When BaSi2O5 (P21/c, no. 14) is calculated with r²SCAN, the compression modulus is 89 GPa. When HgPdF6 (R-3, no. 148) is calculated with r2SCAN+rVV10, the compression modulus is 44 GPa. We ran r²SCAN on Hf2TeO6 (P21, no. 4) and found that its compression modulus is 73 GPa. We ran r2SCAN+rVV10 on AgMgPS4 (Pna21, no. 33) and found that its compression modulus is 39 GPa.